Computed values

Sc$_{3}$Pd$_{4}$Ga in P4/mmm | r²SCAN | formation energy: -0.9 eV atom⁻¹
Cs6InAs3 in P21/m | r2SCAN+rVV10 | formation energy: -0.6 eV atom⁻¹
RbNaAgF$_{6}$ in C2 | r²SCAN | formation energy: -1.9 eV atom⁻¹
Rb2YCu3F12 in C2 | r²SCAN | formation energy: -2.7 eV atom⁻¹
HfNb$_{2}$Sn in P4/mmm | r²SCAN | formation energy: -0.2 eV atom⁻¹
Hf$_{2}$ZrNi$_{4}$As$_{4}$ in Pm | r²SCAN | formation energy: -0.8 eV atom⁻¹
FeCr4F12 in Immm | r2SCAN+U | formation energy: -2.8 eV atom⁻¹
CaSn$_{5}$ in Immm | r²SCAN | formation energy: -0.2 eV atom⁻¹
Fe$_{2}$Ti$_{3}$Sn(PO$_{4}$)$_{6}$ in P1 | r2SCAN+U | formation energy: -2.6 eV atom⁻¹
MnVO$_{4}$·H$_{2}$O in C2/c | r2SCAN+U | formation energy: -1.9 eV atom⁻¹
C$_{14}$H$_{12}$CuN$_{6}$NiO$_{2}$ in C2/c | r2SCAN+rVV10 | formation energy: -0.1 eV atom⁻¹
LaCuSn$_{2}$ in Cmcm | r²SCAN | formation energy: -0.6 eV atom⁻¹